First-principles data

(10-10)-oriented Lu<sub>3</sub>In surface in #194 | DFT-r2SCAN | surface energy γ 1.06 J/m²
(112)-oriented ZrNiAu surface in #62, spin-unpolarized | DFT-r2SCAN | surface energy γ 1.72 J/m²
(10-17)-oriented LiScO<sub>2</sub> surface in #166 | DFT-r2SCAN | surface energy γ 0.99 J/m²
MnGa2 in P-1, (210) surface | DFT-r2SCAN | surface energy γ 0.94 J/m²